Simulation summary

Crystal  Symmetry  System  Theory  Remark  Result
Ga2Na2GeO6  C2/m, #12  Ga_Na, at the chemical potential limit most favorable to the defect  r2SCAN with HSE06 band edges  further charges may be stable  energy of formation for net charge +1 with the electron chemical potential at the VBM -0.27 eV
K2Zn(H2P2O7)2·2H2O  P-1  holes  HSE06 with spin–orbit coupling  The holes are so heavy that they may hop rather than move in bands, which the calculation assumes  Seebeck coefficient α for a doping density of 1e+18/cm³ at 900 K 836 uV/K; Seebeck coefficient α for a doping density of 1e+19/cm³ at 900 K 638 uV/K; Seebeck coefficient α for a doping density of 1e+20/cm³ at 900 K 440 uV/K; Seebeck coefficient α for a doping density of 1e+21/cm³ at 900 K 241 uV/K
W2C(010) on an AlF3(01-12) substrate  -  -  r2SCAN+rVV10  this method failed a lab check: work of separation  work of separation 1.07 J m⁻²
Fe80B12Hf8 glass  -  -  DFT-r2SCAN  a learned potential made the glass; the density missed its lab check  mean coordination by solid-angle shells 12.230; mean bond length by solid-angle shells 2.559 Å
BiAu4Ag  P6/mmm, #191  -  DFT-r2SCAN  -  EFG Vzz (Au) 3.56 ×10²¹ V/m²; η of the EFG at Au 0.00; magnitude of e²qQ/h at the Au site 47.1 MHz; highest zero-field quadrupole resonance frequency of the Au nuclei 23.5 MHz
Y2P  R-3m, #166  -  r2SCAN+rVV10  -  ħω_p 2.91 eV; rms band velocity at the Fermi level 4.06 ×10⁵ m/s; product of resistivity and mean free path 24.0 ×10⁻¹⁶ Ω m²; minimum plasma frequency 1.38 eV; highest plasma frequency ωp in any direction 3.43 eV; ρλ product along the best axis 17.3 ×10⁻¹⁶ Ω m²
brannerite-type zinc metavanadate  C2/m, #12  -  DFT-r2SCAN  -  polaron-renormalized electron effective mass 8.9 m_0
SrGeTeO6  P312, #149  Cr_Te, at the chemical potential limit most favorable to the defect  r2SCAN with HSE06 band edges  -  energy of formation for net charge +1 with the electron chemical potential at the VBM 1.27 eV